Q: What does RPBE//rev-vdW-DF2 give for the dissociation HCOOH* → CHOH* + O* on the Mo(110) surface precovered with 1.1 toluene molecules per nm² (simulation cell of 1.75 nm² in the surface plane) (remark: any barrier to entering the layer is left out)?
A: The transition-state energy referenced to the vapor-phase reactant is -0.09 eV.

Q: What does rev-vdW-DF2 give for the reaction Ir(EtCp)(cod)* → Ir(cyclo[CCH2CH2CHCHCH2CH2CH])(EtCp)* + H* on Ir(211) precovered with 7.7 CO per nm² (1.82 nm² cell, cod: 1,5-cyclooctadiene) (remark: this method missed its lab check on clean surfaces' barriers; the barrier may be too high, as the path starts above the reactants' lowest state; any barrier to entering the layer is left out)?
A: The transition-state energy referenced to the vapor-phase reactant is -0.05 eV.

Task: estimate the rev-vdW-DF2 result for the decomposition of surface-bound RhH(CO)₄ to surface-bound Rh(CO)₄ and H on Rh(111) with 6.0 coadsorbed NH per nm² (simulation cell of 1.01 nm² in the surface plane) (remark: this method missed its lab check on clean surfaces' barriers; the layer rearranges into a higher form than its reference, and a lower one may exist; the top lies below the separated reactants or products).
Answer: transition-state energy referenced to the vapor-phase reactant -3.00 eV

Q: What does rev-vdW-DF2 give for BH₃* → BH₂* + H* on Ru(101̄5) with 2.4 Me-amd per nm² (1.69 nm² cell, Me-amd: N,N'-dimethylacetamidinate) (remark: this method missed its lab check on clean surfaces' barriers; any barrier to entering the layer is left out)?
A: The transition-state energy referenced to the vapor-phase reactant is -2.61 eV.